Computed values

With r2SCAN meta-GGA, we obtain for MgAlCrS4 (space group Pnma) (remark: with a line 84% as strong at 451 cm⁻¹) a position of the strongest infrared absorption line of 486 1/cm.